DFT results

As dangling bond (backed by two Ga and one In) with O in place of the As near the interface of Al2O3 on In0.5Ga0.5As(110), 1.0 Å into In0.5Ga0.5As from interface 2, the lower-side (110) In0.5Ga0.5As–Al2O3 interface
functional: TASK
remark: one site in one model; one charge is only metastable; the defect moves or rebonds away from this site; the same calculation in HSE06 missed its lab check
defect transition level (-1/-2) above EV of In0.5Ga0.5As: -0.78 eV